First-principles data

* C16H12F3NO2 [P-1]: r2SCAN+rVV10 V_zz at the N nucleus -2.28 ×10²¹ V/m², η_Q(N) 0.13, absolute value of eQV_zz/h at the nitrogen nucleus 1.13 MHz, highest pure quadrupole resonance frequency of nitrogen 0.882 MHz
* NiPd6Ta2 [No. 136]: r2SCAN colour parameter L* 79, a* coordinate in CIELAB color space 0.00, b* coordinate in CIELAB colour space -1, C*_ab 1
* F6IrMg [No. 148]: r2SCAN VBM offset between the two spin channels 0.29 eV, opposite-spin CBM relative to the overall CBM 2.61 eV
* InORb [No. 12]: r2SCAN with spin–orbit coupling r2SCAN band gap with spin-orbit coupling 0.89 eV